{"compound": "polar o-phase (Pca21) HfO2 (001) film with 6 layers of metal ions and vacuum on both sides", "system": "polar axis along c, 4 H2O adsorbed on each surface and 1 H⁺ transferred from the positive to the negative surface per 26 Å² cell", "method": "r2SCAN+rVV10", "remark": "not checked against measurements; some molecules are loosely bound and turn easily; sensitive to the arrangement of H; the k-mesh can miss a band edge", "ionization potential (IP) on the positive-polarization side [eV]": 6.61, "VBM depth below the vacuum level of the negative polar face [eV]": 6.65, "χ (P⁺ surface) [eV]": 1.69, "electron affinity (negative polarization face) [eV]": 1.73, "calculated VBM–CBM gap (counting any surface states) [eV]": 4.92}
{"compound": "antipolar o-ZrO2 (001) film (Pbca, freestanding, 5 cation layers thick)", "system": "hkl relative to a 10.1 Å × 5.3 Å × 5.1 Å cell, unpassivated", "method": "r2SCAN+rVV10", "remark": "not checked against measurements; the k-mesh can miss a band edge", "IP (average of both sides) [eV]": 6.98, "mean electron affinity of the two faces [eV]": 3.11, "calculated VBM–CBM gap (counting any surface states) [eV]": 3.87}
{"compound": "unsupported 12-cation-layer Hf0.5Zr0.5O2 (112) slab cleaved from the tetragonal P42/nmc phase", "system": "indices in the a, b, c = 3.6, 3.6, 5.2 Å setting, Hf/Zr alternating plane by plane, adsorbate-free", "method": "one-shot HSE06 on r2SCAN+rVV10 orbitals and geometries", "remark": "not checked against measurements; it may have no barrier to the lower form; only metastable; the k-mesh can miss a band edge", "IP (average of both sides) [eV]": 7.26, "mean electron affinity of the two faces [eV]": 1.95, "calculated VBM–CBM gap (counting any surface states) [eV]": 5.31}
{"compound": "a free-standing (101) film of 6 cation layers cut from tetragonal (P42/nmc) HfO2", "system": "indexed on a 3.6 × 3.6 × 5.2 Å cell, bare, doped with 2 Dy for Hf and 1 O vacancy per 45 Å² cell, dopants in the middle layers", "method": "r2SCAN+rVV10", "remark": "not checked against measurements; the doped film is only metastable; the k-mesh can miss a band edge; 4f levels left out", "depth of the valence band maximum below the higher of the two surface vacuum levels [eV]": 7.16, "IP (surface with the lower vacuum level) [eV]": 6.75, "electron affinity (E_vac − EC), higher-E_vac face [eV]": 2.76, "EEA on the low-vacuum-level side of the slab [eV]": 2.35, "calculated VBM–CBM gap (counting any surface states) [eV]": 4.40}
{"compound": "a free-standing (100) film of 6 cation layers cut from β (C2/m) Ga2O3", "system": "indexed on a 12.2 × 3.0 × 5.8 Å cell, in-plane lattice relaxed, with areas as cut, bare", "method": "r2SCAN+rVV10", "remark": "the same calculation in HSE06 missed its lab check; the k-mesh can miss a band edge", "bulk-referenced ionization potential (average of the two surfaces) [eV]": 7.36}
{"compound": "free-standing (110) film of 10 cation layers cut from zinc blende (F-43m) AlN", "system": "hkl for a 4.4 × 4.4 × 4.4 Å cell, 2×2 in-plane cell, +3 H2O per face per 54 Å²", "method": "r2SCAN+rVV10", "remark": "not checked against measurements; sensitive to the arrangement of H; the k-mesh can miss a band edge", "IP (average of both sides) [eV]": 5.35, "mean electron affinity of the two faces [eV]": 2.36, "calculated VBM–CBM gap (counting any surface states) [eV]": 2.99}
{"compound": "unsupported 6-cation-layer slab model of the brookite TiO2 (100) surface", "system": "reference cell for hkl: 9.2 × 5.4 × 5.1 Å, O → NH substitutions per face: 1 per 28 Å²", "method": "one-shot HSE06 on r2SCAN+rVV10 orbitals and geometries", "remark": "this method missed its lab check; sensitive to the arrangement of H; the k-mesh can miss a band edge", "bulk-referenced ionization potential (average of the two surfaces) [eV]": 7.67}